First-principles data

When Mn2ThSi4O12 (#125) is calculated with r2SCAN+U+rVV10, the computed band gap is 3.79 eV.
We ran GW (G0W0 from HSE06) on KSi (I-43m) (start: HSE06) and found that its computed band gap is 2.60 eV.
When Eu2BS3Br (Ama2) is calculated with DFT (r2SCAN), the computed band gap is 0.38 eV.
When LiDyS2 (#166) is calculated with r2SCAN+rVV10 (remark: 4f levels left out), the computed band gap is 2.26 eV.
We ran hybrid DFT (HSE06) on LiPbAcO4 (#129) and found that its computed band gap is 1.69 eV.
We ran hybrid DFT (HSE06) on TlCaIBr2 (#62) and found that its computed band gap is 4.39 eV.
When YSbO4 (#13) is calculated with hybrid DFT (HSE06), the computed band gap is 4.39 eV.
When LiAlO2 (P63mc) is calculated with r2SCAN0, the computed band gap is 10.05 eV.
We ran hybrid DFT (HSE06) on FeZrF6 (#12) and found that its computed band gap is 3.80 eV.
When Al2CrMoO6 (#146) is calculated with r2SCAN+U, the computed band gap is 3.00 eV.
We ran DFT (r2SCAN) on Na2CdS2 (P-1) and found that its computed band gap is 2.24 eV.
When RhOF (Pmn21) is calculated with DD-r2SCANH with spin-orbit coupling, the computed band gap is 1.44 eV.
When ordered Hf2Ta0.5Nb1.5O9 (#1) is calculated with HSE06 with spin-orbit coupling, the computed band gap is 4.36 eV.
We ran DD-r2SCANH with spin-orbit coupling on SrLa2Ga2O7 (#139) and found that its computed band gap is 5.55 eV.
We ran r2SCAN+U+rVV10 on ScTi8Cl18 (#1) and found that its computed band gap is 1.09 eV.
We ran DFT-PBE on Gd2C (#194) and found that its computed band gap is 0.00 eV.